Calculated properties

The band of the antisymmetric Hf-O stretch of OH bonded to two Hf (the lower in wavenumber of 2 such; one mode per cell) at the reacting site before the step O-HfCl3* + H2O → O-HfCl2(OH)* + HCl (earlier: HfCl4 binds at O-H and loses Cl as HCl) on amorphous HfO2 surface model (OH coverage = 6.7 nm⁻²) (1.2 nm² cell) was studied in rev-vdW-DF2 (remark: not checked against measurements; one small patch, and a learned potential made the glass), where its infrared band strength per cell for out-of-plane polarisation equals 25 km/mol.
a single In adatom at an A step (with a square microfacet) of Ru(0001) was studied in transition-state theory on PBEsol (remark: the same calculation in r2SCAN+rVV10 missed its lab check on barriers; only a scale, as the barrier is under 3 kT), where its Γ_hop per path for step descent at 400 °C equals 5.7e+10 s⁻¹.
Silver at the silicon position in beta-silicon nitride (charge -1, spin 1, about Cs symmetry, nucleus: N with 2 Si at 1.64 to 1.66 Å and 1 Ag at 2.02 Å, 2.02 Å from the atom with the most spin, mean of 2 alike) was studied in r²SCAN on HSE06 geometries (remark: in a test radical the isotropic part was over 25% off the all-electron value), where its isotropic hyperfine parameter A_iso of ¹⁴N equals 7.56 MHz and its dipolar hyperfine coupling T of ¹⁴N (A∥ = A_iso + 2T) equals 2.60 MHz.
Within DD-PBE0, F on O's site in amorphous InGaZnO4 of low density (4.75 g/cm³) (at an O site originally bonded to Ga at 1.86 Å, Ga at 1.89 Å, In at 2.23 Å) (remark: a learned potential made the glass; not checked against measurements; one site in one model) is found to have a Fermi level, counted upwards from the conduction band minimum, at which the ion takes two electrons and parts into a neutral O vacancy and a distant ion (charge +1) of -0.16 eV.